{"compound": "SrCu2Sb2", "space_group": "P4/nmm", "system": "(100) surface, 9.2 Å film", "method": "r2SCAN", "remark": "doubtful: it includes the strain energy of another functional's geometry", "surface formation energy [J/m2]": 0.67}
{"compound": "Ta2NbC3", "space_group": "I4/mmm", "system": "(001) surface, 6.7 Å film", "method": "PBE", "remark": "doubtful: it includes the strain energy of another functional's geometry", "surface formation energy [J/m2]": 1.46}
{"compound": "Ni", "space_group": "Fm-3m", "system": "(110) surface, 18.4 Å film", "method": "RPBE", "remark": "doubtful: it includes the strain energy of another functional's geometry", "surface formation energy [J/m2]": 2.49, "measured": "Ni (Fm-3m): mean surface energy 2.28 J/m² (crystal-vapor)"}
{"compound": "zinc-blende BP", "space_group": "F-43m", "system": "(110) surface, 6.4 Å film", "method": "PBE", "surface formation energy [J/m2]": 1.93}
{"compound": "(111) L12-ordered PtFe3 surface", "system": "slab thickness = 4.2 Å", "method": "revPBE", "remark": "doubtful: it includes the strain energy of another functional's geometry", "surface formation energy [J/m2]": 1.88}
{"compound": "(101) NiCoSi4 surface", "space_group": "P4/mmm", "system": "slab thickness = 9.2 Å", "method": "PET-MAD-S 1.6 (machine-learned potential)", "surface formation energy [J/m2]": 1.47}
{"compound": "(001) Al5Ni surface", "space_group": "P2/m", "system": "slab thickness = 19.4 Å", "method": "r2SCAN", "remark": "doubtful: the cells may differ in a second way, such as a distortion that only some of them made, so their differences needn't come from the stated change", "surface formation energy [J/m2]": 0.88}
{"compound": "(10-10) InNbScC surface", "space_group": "P63mc", "system": "slab thickness = 14.1 Å", "method": "r2SCAN", "remark": "doubtful: it includes the strain energy of another functional's geometry", "surface formation energy [J/m2]": 2.24}
{"compound": "IrRh5", "space_group": "C2/m", "system": "(100) surface, 13.3 Å film", "method": "MACE-MPA-0 (machine-learned potential)", "surface formation energy [J/m2]": 2.00}
{"compound": "(11-20) NbTiCN surface", "space_group": "P3m1", "system": "slab thickness = 5.9 Å", "method": "vdW-DF-cx", "remark": "doubtful: it includes the strain energy of another functional's geometry", "surface formation energy [J/m2]": 3.00}
{"compound": "ReTe2", "space_group": "Pa-3", "system": "(001) surface, 13.1 Å film", "method": "PBEsol", "remark": "doubtful: it includes the strain energy of another functional's geometry", "surface formation energy [J/m2]": 0.63}
{"compound": "Ta2O5", "space_group": "Cmmm", "system": "(010) surface, 13.0 Å film", "method": "BLYP", "remark": "doubtful: it includes the strain energy of another functional's geometry", "surface formation energy [J/m2]": 0.42}
{"compound": "(11-20) NiCo2Fe3 surface", "space_group": "P-3m1", "system": "slab thickness = 4.0 Å", "method": "MEAM (force field)", "surface formation energy [J/m2]": 2.13}
{"compound": "TaV4", "space_group": "C2/m", "system": "(110) surface, 12.2 Å film", "method": "PET-OMAD-S (machine-learned potential)", "surface formation energy [J/m2]": 2.52}
{"compound": "AuCu3Sn4", "space_group": "P-3m1", "system": "(10-10) surface, 3.7 Å film", "method": "PBE+D3(BJ)", "remark": "doubtful: it includes the strain energy of another functional's geometry", "surface formation energy [J/m2]": 0.94}
{"compound": "(110) SnNiCuAg surface", "space_group": "F-43m", "system": "slab thickness = 6.5 Å", "method": "PBEsol", "surface formation energy [J/m2]": 1.14}
{"compound": "(11-20) Cd2SeTe surface", "space_group": "P3m1", "system": "slab thickness = 11.0 Å", "method": "MACE-MPA-0 (machine-learned potential)", "surface formation energy [J/m2]": 0.16}
{"compound": "stishovite (silica)", "system": "(001) surface plane, slab thickness = 8.0 Å", "method": "PBEsol", "surface formation energy [J/m2]": 2.76, "measured": "SiO2 (phase not stated): mean surface energy 0.2577 J/m² (powder, filler surface in air, sum of dispersion and polar components, gravimetric wetting measurement)"}
{"compound": "(110) Ti2CN surface", "space_group": "P4/mmm", "system": "slab thickness = 10.7 Å", "method": "SevenNet-0 (machine-learned potential)", "surface formation energy [J/m2]": 1.65}
{"compound": "(100) epsilon-dititanium nitride surface", "system": "slab thickness = 12.4 Å", "method": "PBE", "surface formation energy [J/m2]": 2.77}
{"compound": "ilmenite-type ZnTiO3", "space_group": "R-3", "system": "(0001) surface, 18.4 Å film", "method": "MACE-MPA-0 (machine-learned potential)", "surface formation energy [J/m2]": 0.64}
{"compound": "(11-20) TaAlCSi surface", "space_group": "R3m", "system": "slab thickness = 9.1 Å", "method": "SevenNet-0 (machine-learned potential)", "surface formation energy [J/m2]": 1.79}
{"compound": "(11-20) Ga5P2As3 surface", "space_group": "R3m", "system": "slab thickness = 3.9 Å", "method": "r2SCAN", "surface formation energy [J/m2]": 0.60}
{"compound": "ZrTa", "space_group": "Cmmm", "system": "(010) surface, 11.9 Å film", "method": "PBE", "remark": "doubtful: it includes the strain energy of another functional's geometry", "surface formation energy [J/m2]": 1.55}